DFT results

r2SCAN run on IrMg₂Gd (Cmcm) (remark: the magnetic order is undecided) finished: largest local moment = 7.10 Bohr magnetons, magnetization = 0.00 T, absolute DOS spin polarization at E_F = 0.00 %, energy gain of the FM state over the most stable alternative spin configuration = -1 meV per magnetic atom
HSE06 run on rock-salt barium telluride finished: calculated direct gap E_g^dir = 2.71 eV
r2SCAN+rVV10 run on Cd₂CaSb₂ (P3̄m1) finished: mass density = 5.94 g cm⁻³, formation energy ΔE_cp relative to the most competing phases = -56 meV per atom, cohesive energy = 2.67 eV atom⁻¹
r2SCAN run on TcSr₂O₄ (I4/mmm) finished: heat of formation = -2.62 eV atom⁻¹
derived from HSE06, and from the study of doping limits (r2SCAN+rVV10, against HSE06's band edges) run on luzonite-type Ga₃InAs₄ finished: Fermi energy range ΔE_F between the two doping limits = 2.28 eV
r2SCAN run on Ti3NbC2 (R-3m) finished: G = 41 GPa, E = 114 GPa
r2SCAN run on Sn₂Ni₂Nd(100) (P4/nmm), spin-restricted finished: work function Φ = 4.16 eV
r2SCAN run on YMgCu10 (R3m), (01-18) surface finished: surface energy = 1.51 J/m^2